Simulation summary

Crystal & Space group & System & Functional & Result \\
\hline
orthorhombic Ti$_4$C$_3$O & Cmmm & neutral carbon vacancy (site 1 of 2), 32-atom supercell & r2SCAN & mean outward shift of the defect site's first shell of neighbours 0.109 Å; largest shift of a host atom 0.123 Å \\
TiNb2Ru4Al & R-3m & neutral Nb-on-Ti antisite, 32-atom cell & r2SCAN & mean outward shift of the defect site's first shell of neighbours 0.033 Å; largest shift of a host atom 0.034 Å \\
Fe2Co5Ni & I4/mmm & neutral Ni-on-Co antisite (next to 8 Co and 4 Fe), 32-atom cell & r2SCAN & mean outward shift of the defect site's first shell of neighbours -0.003 Å; largest shift of a host atom 0.012 Å \\
tetragonal Mn$_2$Pt$_9$Pd & P4/mmm & neutral platinum vacancy (site 1 of 4), 48-atom supercell & r2SCAN & mean outward shift of the defect site's first shell of neighbours -0.043 Å; largest shift of a host atom 0.075 Å \\
Tl2Se2O5 & P1 & neutral O vacancy (site 2 of 5), 27-atom cell & HSE06 & mean outward shift of the defect site's first shell of neighbours -0.275 Å; largest shift of a host atom 0.931 Å \\
tetragonal LaCuPdSb$_2$ & P4/nmm & neutral antimony vacancy (4-fold site), 40-atom supercell & r2SCAN & mean outward shift of the defect site's first shell of neighbours 0.040 Å; largest shift of a host atom 0.190 Å \\
Hf2ZrFe4Ge4 & C2/m & neutral Zr-on-Hf antisite, 33-atom cell & r2SCAN & mean outward shift of the defect site's first shell of neighbours 0.041 Å \\
tetragonal BaAlSiF & P4/nmm & neutral silicon vacancy, 32-atom supercell & r2SCAN & mean outward shift of the defect site's first shell of neighbours 0.004 Å; largest shift of a host atom 0.068 Å \\